DFT results

Within DFT (r2SCAN), Tc4Fe2GeSb in R-3m, #166 is found to have an average volume per atom of 14 Å^3/atom.

Within at 0 K, r2SCAN, CaNbOF5 in I4mm is found to have a maximum rij^S of 5.20 pm/V, a largest product of refractive index cubed and clamped Pockels coefficient of 17.4 pm/V and a clamped n³r/ε in the optimal direction (ε parallel to the applied field) of 3.39 pm/V.

Within rev-vdW-DF2, Li3SbS4 in Pmn21 is found to have a formation enthalpy of -0.9 eV/atom.

Within DFT (PBEsol), Li7Ge2 in P-3m1, #164 is found to have an average volume per atom of 15 Å^3/atom.

La2Ru2I in R-3m, #166 was studied in r2SCAN+rVV10, where its D_calc equals 7.07 g/cm³, its E_hull (compound itself excluded from the hull) equals 1 meV atom⁻¹, its cohesion energy equals 5.35 eV/atom and its DOS at EF equals 0.37 per eV per atom.

Within hybrid DFT (HSE06), tin monoxide in Pbca, #61 is found to have a formation enthalpy of -1.2 eV/atom. In experiments on SnO (P4/nmm), the formation enthalpy is -280.7 kJ/mol (298 K).

Within DFT (r2SCAN), LuInGa2O6 in Ibca, #73 is found to have a hole effective mass in the heaviest direction of 6.14 m₀, a vertical energy spacing from the valence band edge to the next band below of 0.06 eV, a smallest splitting between the lowest and next conduction bands near the conduction band minimum of 1.86 eV, a closest approach in energy of the top valence band to the next lower band around the VBM of 0.01 eV, an energy separation between the CBM and the opposite-spin conduction band edge of 0.00 eV and a magnitude of the exchange splitting of the valence band edge of 0.00 eV.

YPdGa in Pnma, #62 was studied in DFT (PBE), where its average volume per atom equals 20 Å^3/atom.

CsTmS2 in P63/mmc, #194 was studied in r2SCAN+rVV10, where its average volume per atom equals 28 Å^3/atom.

Within DFT (PBEsol), SrHf3S6 in C2/m is found to have a total magnetic moment per atom of 0.0 μB/atom.

Cs2Ag2ZrTe4 in C222, #21 was studied in hybrid DFT (HSE06), where its computed Eg^dir equals 2.37 eV.

Within DFT (r2SCAN), Y2OsSi2 in C2/m, #12 is found to have a Fermi velocity vF of 2.88 10⁵ m/s.